Task: estimate the LAK on r2SCAN geometries result for a Ga atom (bonded to 4 O; 2.52 Å from the defect) at an O vacancy holding two H (charge 0; as two H on metals; the missing O was bonded to 1 In and 2 Ga; nearest metals Ga at 1.6 Å, In at 2.2 Å, Ga at 2.5 Å, Zn at 2.9 Å and Ga at 3.6 Å) in amorphous InGaZnO4 of low density (5.53 g/cm³) (remark: such values missed their lab check; a learned potential made the glass).
Answer: ⁷¹Ga C_Q 18.0 MHz

Q: What does LAK on r2SCAN geometries give for a Ga atom (bonded to 4 O at 1.81 to 1.90 Å) (the higher in coupling of 2 such) in am-Ga$_{2}$O$_{3}$ (defect-free, melt-quenched sample 1) (remark: such values missed their lab check; a learned potential made the glass)?
A: The ⁷¹Ga C_Q is 22.4 MHz.